Computed values

Formula	Method	Remark	Result
interstitial H in amorphous In-Ga-Zn oxide (In:Ga:Zn = 1:4:1)	HSE06 (relaxed in HSE06) + transition-state theory with r2SCAN prefactors	a learned potential made the glass; the activation energy is too high, to judge by measurements	standard deviation over samples of the activation energy of the defect's diffusivity at charge +1, 100 to 400 °C 0.13 eV
interstitial hydrogen in amorphous indium gallium zinc oxide (In:Ga:Zn = 2:2:1)	r2SCAN + transition-state theory	a learned potential made the glass; the activation energy is too high, to judge by measurements	standard deviation over samples of the activation energy of the defect's diffusivity at charge +1, 100 to 400 °C 0.11 eV
V_O in amorphous In-Zn-O (In:Zn = 1:1 at. ratio)	HSE06 + transition-state theory with r2SCAN prefactors	a learned potential made the glass; not checked against measurements	standard deviation over samples of the activation energy of the defect's diffusivity at charge +2, 100 to 400 °C 0.14 eV
H interstitial in amorphous In-W-O (In:W = 5:1)	HSE06 (relaxed in HSE06) + transition-state theory with r2SCAN prefactors	a learned potential made the glass; the activation energy is too high, to judge by measurements on In-Ga-Zn oxides	standard deviation over samples of the activation energy of the defect's diffusivity at charge +1, 100 to 400 °C 0.24 eV
V_O in a-In-Ga-Zn-O (In:Ga:Zn = 1:1:2)	HSE06 (relaxed in HSE06) + transition-state theory with r2SCAN prefactors	a learned potential made the glass; not checked against measurements	standard deviation over samples of the activation energy of the defect's diffusivity at charge +2, 100 to 400 °C 0.19 eV